First-principles data

Calculations on strontium iridium germanide (SrIr$_{2}$Ge$_{2}$) [I4/mmm] with DFT-r2SCAN yield a ρλ product along the least favorable axis of 27.4 ×10⁻¹⁶ Ω m².
With DFT-r2SCAN, we obtain for the Ti-V-Mn compound TiVMn$_{2}$ [P4/mmm] a ρλ product along the least favorable axis of 10.1 ×10⁻¹⁶ Ω m² and a spin polarisation of the current of -27 %.
With DFT-r2SCAN, we obtain for AsCaO$_{6}$Rh [P$\bar{3}$1c] an As–O nearest-neighbor distance of 1.84 angstrom, a Rh–O nearest-neighbor distance of 1.95 angstrom and a Ca–O nearest-neighbor distance of 2.37 angstrom.
Calculations on VAu8 [I4/mmm] with DFT-r2SCAN yield a Drude plasma energy ħΩ_p of 3.75 eV, a square root of the mean-square Fermi velocity of 4.36 ×10⁵ m/s, a ρ·λ of 17.6 ×10⁻¹⁶ Ω m², a plasma frequency along the direction where it is lowest of 3.53 eV, a maximum plasma frequency of 4.15 eV and a ρλ product along the best axis of 14.1 ×10⁻¹⁶ Ω m².
Calculations on the Sr-Zr-Cu-Al compound SrZrCu$_{4}$Al$_{2}$ [P$\bar{6}$m2] with DFT-r2SCAN yield a Drude plasma energy ħΩ_p of 3.56 eV, a square root of the mean-square Fermi velocity of 4.83 ×10⁵ m/s, a ρ·λ of 20.7 ×10⁻¹⁶ Ω m², a plasma frequency along the direction where it is lowest of 1.81 eV, a maximum plasma frequency of 4.16 eV and a ρλ product along the best axis of 15.6 ×10⁻¹⁶ Ω m².
With DFT-r2SCAN, we obtain for AcScPd2Ga2 [P-3m1] a reflectance at a wavelength of 450 nm of 43 %, a reflectance at a wavelength of 550 nm of 42 %, a reflectance at a wavelength of 633 nm of 48 % and a reflectance at a wavelength of 650 nm of 52 %.
Calculations on LaRhPdP2 [P4/nmm] with DFT-r2SCAN yield a heat of formation of -1.21 eV per atom.
With r2SCAN+rVV10, we obtain for Ba2PdBi5 [I4mm] a shear elastic modulus of 12.6 GPa, a Young modulus of 33.9 GPa, a Poisson coefficient of 0.34, a D$_{calc}$ of 8.68 g cm⁻³, a bulk modulus B of 34.5 GPa and an elastic anisotropy (universal index) of 0.97.
With DFT-r2SCAN, we obtain for URu2Al10 [Cmcm] (remark: metallic, and in good metals electrons carry most of the heat) a bulk/shear modulus ratio of 1.58, a longitudinal wave velocity of 6.35 km/s, a transverse sound velocity of 3.72 km/s, an average elastic wave velocity v$_{m}$ of 4.13 km/s, a Debye temperature (Θ$_{D}$) of 487 K and a minimum lattice thermal conductivity of 1.2 W/m-K.
Calculations on the Sr-Pd-Al compound Sr$_{3}$Pd$_{5}$Al$_{6}$ [Pmmn] with DFT-r2SCAN yield a number of 4d electrons per palladium atom in filled states of 9.4, a palladium 4d band centre (filled states only, Fermi level at zero) of -3.51 eV, a number of 3p electrons per aluminum atom in filled states of 2.3 and an aluminum 3p band centre (filled states only, Fermi level at zero) of -2.81 eV.
With DFT-r2SCAN, we obtain for the La-Mg-Al compound La$_{4}$MgAl$_{2}$ [R$\bar{3}$m] an average atomic basin volume of lanthanum from Bader analysis of 30.0 Å^3, an average atomic basin volume of magnesium from Bader analysis of 17.8 Å^3 and an average atomic basin volume of aluminum from Bader analysis of 39.5 Å^3.
Calculations on lithium yttrium manganese selenide (Li$_{2}$YMnSe$_{4}$) [P2/m] with DFT-r2SCAN yield an average partial charge on lithium by Bader partitioning of 0.90 e, an average partial charge on yttrium by Bader partitioning of 1.95 e, an average partial charge on manganese by Bader partitioning of 1.22 e and an average partial charge on selenium by Bader partitioning of -1.24 e.
Calculations on zinc cyanamide (ZnCN$_{2}$) [R$\bar{3}$m] with DFT-r2SCAN yield a bulk/shear modulus ratio of 3.69, a longitudinal wave velocity of 6.40 km/s, a transverse sound velocity of 2.85 km/s, an average elastic wave velocity v$_{m}$ of 3.22 km/s, a Debye temperature (Θ$_{D}$) of 437 K and a minimum lattice thermal conductivity of 1.4 W/m-K.
With DFT-r2SCAN, we obtain for the Sc-Fe-Pd compound ScFePd$_{6}$ [P4/mmm] an unscreened free-carrier plasma energy ħω_p of 4.18 eV, a minimum unscreened plasma energy over polarizations of 3.85 eV, a ħω of the lowest plasmon of 8.79 eV, a fraction of incident sunlight absorbed by an opaque specimen of 39 %, a VLT (10 nm film) of 16 % and a hyperbolic bandwidth of 0.00 eV.
With r2SCAN+U+rVV10, we obtain for manganese protactinium iodide (MnPaI$_{6}$) [C2/m] an average volume per atom of 40.2 Å³/atom.
Calculations on AsS$_{4}$SrTl [P2$_{1}$/m] with r2SCAN+rVV10 yield a b-axis hole effective mass of 0.70 m_0, a m$_{h}$* (6° from c*) of 0.93 m_0 and a hole effective mass at 6° from the a axis of 1.5 m_0.
Calculations on barium vanadium oxide (BaV$_{8}$O$_{16}$) [P$\bar{1}$] with r2SCAN+U yield a pressure derivative of the band gap of -12.2 meV/GPa, a calculated dE_g/d ln V of 1.73 eV, a logarithmic volume derivative of the magnetic moment of 0.34 and a bulk modulus B of 142 GPa.
Calculations on C$_{9}$H$_{15}$NO$_{7}$ [Cc] with r2SCAN+rVV10 yield a heat of formation of -0.56 eV per atom.
With DFT-r2SCAN, we obtain for the Ta-V-Mo compound TaV$_{2}$Mo$_{6}$ [P$\bar{1}$] a number of 5d electrons per tantalum atom in filled states of 4.0, a tantalum 5d band centre (filled states only, Fermi level at zero) of -2.23 eV, a number of 3d electrons per vanadium atom in filled states of 3.9, a vanadium 3d band centre (filled states only, Fermi level at zero) of -1.51 eV, a number of 4d electrons per molybdenum atom in filled states of 5.2 and a molybdenum 4d band centre (filled states only, Fermi level at zero) of -2.58 eV.
With r2SCAN+rVV10 shifted to the HSE06 gap, we obtain for Ca$_{4}$SSb$_{2}$ [I$\bar{4}$2d] a calculated absorption onset relative to the band gap of 0.27 eV, an E$_{onset}$ (direct absorption, α = 10/μm) of 2.32 eV, an α at 589 nm (direct transitions only) of 2.5 per μm and an ideal solar cell efficiency for a 0.5 μm thick absorber with direct absorption only of 19.9 %.
Calculations on LaPuNBr3 [C2/m] with DFT-HSE06 yield a calculated band-gap energy of 2.31 eV.
With r2SCAN+rVV10, we obtain for barium iridium phosphide (Ba$_{6}$IrP) [P$\bar{3}$1m] a N(E$_{F}$) including spin-orbit coupling of 0.75 per eV per atom.
With DFT-r2SCAN, we obtain for the Ca-Au compound Ca$_{3}$Au$_{5}$ [P$\bar{6}$2m] a number of 5d electrons per gold atom in filled states of 9.8 and a gold 5d band centre (filled states only, Fermi level at zero) of -4.69 eV.
With DFT-r2SCAN, we obtain for rubidium cobalt silver hydride (Rb$_{2}$CoAgH$_{6}$) [P$\bar{3}$m1] an average volume per atom of 15.1 Å³/atom.